Computed values

formula & space group & system & theory & remark & result \\
\hline
Hg3Zn2S5 & R3m, no. 160 & - & Stillinger-Weber (force field) & - & elastic constant C44 23.13 GPa; Poisson's ratio (Hill average) 0.350; longitudinal speed of sound in a polycrystal 4.297 km/s; transverse speed of sound in a polycrystal 2.062 km/s; elastic Debye temperature 243.3 K \\
InGaPAs & Pmm2 & - & r2SCAN & - & lattice constant a 4.067 Å; lattice constant b 4.079 Å; lattice constant c 11.65 Å; density 4.992 g/cm³; mean distance to the nearest neighbour 2.481 Å \\
NiPt3 & R-3m & - & PBEsol & - & volume 14.0 Å³ per atom \\
Ga6AlP3As4 & R3m & - & HSE06 & - & computed smallest direct gap 1.803 eV \\
YPdP & P6_3/mmc, no. 194 & +3% biaxial strain in the (0001) plane, other dimensions held & HISS & - & computed band gap 0.00 eV \\
MgZn2Ge3As6 & C2, no. 5 & - & HSEsol & doubtful & computed band gap 0.22 eV \\
Al5P2As2Sb & R3m & - & HSE06 & - & computed band gap 0.91 eV \\
Sc4ZrRh & P4/mmm, no. 123 & - & HISS & - & volume 22.3 Å³ per atom \\